First-principles data

We ran r²SCAN on Bi2Ca2O7 [C2/m, no. 12] and found that its volume is 18 Å³ per atom. When KYIn2Cl6 [R3] is calculated with r²SCAN, the calculated minimum direct band gap is 4.093 eV. We ran PET-OMAD-S (machine-learned potential) on HfZr3Ti3Al [P3m1] and found that its VRH shear modulus G is 22.98 GPa, its Young's modulus E in the Hill approximation is 63.98 GPa, its elastic stiffness coefficient c11 is 125.2 GPa, its elastic stiffness coefficient c12 is 100.3 GPa, its elastic stiffness coefficient c13 is 66.84 GPa and its elastic stiffness coefficient c33 is 169.9 GPa. When C10H12N2 [P-1, no. 2] is calculated with r²SCAN+rVV10 (remark: doubtful: it includes the strain energy of another functional's geometry), the heat of formation is -0.1 eV/atom. We ran AM05 on Mn2Pd3Ni [C2/m] and found that its calculated energy gap is 0.0 eV. When TiZnO3 [R-3, no. 148] (38% unlike-species pairs, R-3 ordering) is calculated with HSE, the volume is 10 Å³ per atom. We ran HSE on Zr4N2O5 [I4cm, no. 108] and found that its heat of formation is -3.0 eV/atom. When cubic antiperovskite Na3SeH is calculated with GGA-PBEsol, the average electron effective mass is 0.31 m_0.